AgIn5Po8 [P-4] / r²SCAN+rVV10 / ρ_calc: 7.46 g/cm^3 / ΔE vs. competing phases: -2 meV atom⁻¹ / cohesion energy: 2.81 eV/atom / density of states at the Fermi level: 0.00 per eV per atom
Ni2O3 [C2/m] / r²SCAN+U / ρ_calc: 5.87 g/cm^3 / density of states at the Fermi level: 0.27 per eV per atom [lab value: Ni2O3 (phase not stated): density 4.8 g/cm³]
Li2PdBi [F-43m] / DFT (PBE) / ρ_calc: 7.69 g/cm^3 / cohesion energy: 2.89 eV/atom / density of states at the Fermi level: 0.33 per eV per atom
lithium yttrium cobalt hydride (LiYCoH5) [P4/nmm] / r2SCAN meta-GGA / ρ_calc: 3.49 g/cm^3 / cohesion energy: 3.22 eV/atom
neodymium samarium oxide (NdSmO3) [Cmc21] / r2SCAN meta-GGA / ρ_calc: 7.37 g/cm^3 / ΔE vs. competing phases: 28 meV atom⁻¹
zinc-blende MnSe [F-43m] / r²SCAN+rVV10 / ρ_calc: 4.53 g/cm^3 / ΔE vs. competing phases: 24 meV atom⁻¹ / cohesion energy: 3.99 eV/atom [lab value: MnSe (Fm-3m): density 5.55 g/cm³ (288 K), cohesive energy 680 kJ/mol (heats of formation)]
Ni2FeSbO6 [R3] / r²SCAN+U / ρ_calc: 6.20 g/cm^3 / ΔE vs. competing phases: 21 meV atom⁻¹
monoclinic perovskite BiMnO3 [C2/c] / r²SCAN+U / ρ_calc: 8.30 g/cm^3 [lab value: BiMnO3 (perovskite): density 8.43 g/cm³ (from unit-cell volume)]